Simulation summary

| crystal | symmetry | functional | real part of the relative permittivity at 633 nm | imaginary part of the dielectric function at 633 nm |
|---|---|---|---|---|
| Au3Cu4Ga2 | C2/m, monoclinic | r2SCAN meta-GGA | -14 | 11 |
| F12Pb4Rb3 | Im-3, cubic | r2SCAN meta-GGA | 1.8 | 0.06 |